DFT results

- NaCaBe$_2$F$_7$ (#2): r2SCAN0 computed bandgap 10.97 eV
- Cu$_2$GeO$_4$ (#129): r²SCAN computed bandgap 1.31 eV
- Co$_2$RhPt$_2$ (#83): r²SCAN largest local moment 2.22 μB, J$_s$ 0.98 T, absolute value of the spin polarization at E$_F$ 45 %, energy of the lowest non-ferromagnetic order relative to the ferromagnetic state 47 meV per magnetic atom
- Fe$_2$ClF$_5$ (#44): r2SCAN+U ρ 3.51 g/cm^3, decomposition energy (negative if stable) 51 meV atom⁻¹